First-principles data

formula, system, functional, remark, result
dissociation of adsorbed CH2CHCH into CHCHCH* and H* on Si-terminated t-WSi2(112) (tetragonal), -, harmonic transition-state theory on r2SCAN+rVV10//rev-vdW-DF2, the same calculation in rev-vdW-DF2 missed its lab check on barriers, "base-10 logarithm of the forward reaction rate constant in s⁻¹ at 200 °C -2.7; base-10 logarithm of the forward reaction rate constant in s⁻¹ at 300 °C 0.1; base-10 logarithm of the forward reaction rate constant in s⁻¹ at 400 °C 2.1; log10(k_rev/s⁻¹) at 300 °C, per site at unit coverages 0.3"
reaction H2* + F* → HF* + H* on Si-terminated tetragonal MoSi2(112), -, harmonic transition-state theory on RPBE//rev-vdW-DF2, -, "base-10 logarithm of the per-site forward rate constant in s⁻¹ at 200 °C and unit coverages -9.2; base-10 logarithm of the per-site forward rate constant in s⁻¹ at 300 °C and unit coverages -6.0; base-10 logarithm of the per-site forward rate constant in s⁻¹ at 400 °C and unit coverages -3.8; log10(k_rev/s⁻¹) at 300 °C, per site at unit coverages 4.6"
"on Co(0001), the step Co(cyclo-CCHCHCHCH)(CO)2(a) → Co(CO)2(a) + cyclo-CCHCHCHCH(a)", -, harmonic transition-state theory on RPBE//rev-vdW-DF2, -, "base-10 logarithm of the forward reaction rate constant in s⁻¹ at 200 °C 3.0; base-10 logarithm of the forward reaction rate constant in s⁻¹ at 300 °C 4.7; base-10 logarithm of the forward reaction rate constant in s⁻¹ at 400 °C 5.9; log10(k_rev/s⁻¹) at 300 °C, per site at unit coverages 7.5"
reaction Al(CH3)2(Cp)* → Al(CH3)2* + (Cp)* on Al/Ir-terminated IrAl(110), -, harmonic transition-state theory on RPBE//rev-vdW-DF2, -, "base-10 logarithm of the forward reaction rate constant in s⁻¹ at 200 °C 8.7; base-10 logarithm of the forward reaction rate constant in s⁻¹ at 300 °C 9.5; base-10 logarithm of the forward reaction rate constant in s⁻¹ at 400 °C 10.2; log10(k_rev/s⁻¹) at 300 °C, per site at unit coverages 7.9; log₁₀ of the surface reaction probability per collision from the gas phase at 300 °C -1.4"
the reaction CH2CC* → CHCC* + H* on Ir(211), -, harmonic transition-state theory on r2SCAN+rVV10//rev-vdW-DF2, the same calculation in rev-vdW-DF2 missed its lab check on barriers, "base-10 logarithm of the forward reaction rate constant in s⁻¹ at 200 °C 2.9; base-10 logarithm of the forward reaction rate constant in s⁻¹ at 300 °C 4.8; base-10 logarithm of the forward reaction rate constant in s⁻¹ at 400 °C 6.1; log10(k_rev/s⁻¹) at 300 °C, per site at unit coverages 5.2"
"Me-amd loss from adsorbed Al(Me-amd)(CH3)2, giving Al(CH3)2* + Me-amd*, on Al/Rh-terminated RhAl(110)", "Me-amd: N,N'-dimethylacetamidinate", harmonic transition-state theory on r2SCAN+rVV10//rev-vdW-DF2, "the same calculation in rev-vdW-DF2 missed its lab check on barriers; only an estimate, as no saddle converged", "base-10 logarithm of the forward reaction rate constant in s⁻¹ at 200 °C 12.2; base-10 logarithm of the forward reaction rate constant in s⁻¹ at 300 °C 12.3; base-10 logarithm of the forward reaction rate constant in s⁻¹ at 400 °C 12.4; log10(k_rev/s⁻¹) at 300 °C, per site at unit coverages 10.9; log₁₀ of the surface reaction probability per collision from the gas phase at 300 °C 0.0"
bond scission step CF3C(O)CHC(CF3)O* → CF3C(O)CC(CF3)O* + H* on Rh(211), hfac: hexafluoroacetylacetonate, harmonic transition-state theory on optB88-vdW//rev-vdW-DF2, the same calculation in rev-vdW-DF2 missed its lab check on barriers, "base-10 logarithm of the forward reaction rate constant in s⁻¹ at 200 °C 5.0; base-10 logarithm of the forward reaction rate constant in s⁻¹ at 300 °C 6.5; base-10 logarithm of the forward reaction rate constant in s⁻¹ at 400 °C 7.6; log10(k_rev/s⁻¹) at 300 °C, per site at unit coverages 8.9"
AlH(CH3)2* + ScBr3* → AlH(CH3)2Br* + ScBr2* on Al3Sc(111) (Al/Sc termination), -, harmonic transition-state theory on RPBE//rev-vdW-DF2, "the saddle is only one stage's, and another may be higher; DFT didn't follow the whole path", "base-10 logarithm of the per-site forward rate constant in s⁻¹ at 200 °C and unit coverages 2.8; base-10 logarithm of the per-site forward rate constant in s⁻¹ at 300 °C and unit coverages 4.4; base-10 logarithm of the per-site forward rate constant in s⁻¹ at 400 °C and unit coverages 5.6; log10(k_rev/s⁻¹) at 300 °C, per site at unit coverages 11.0"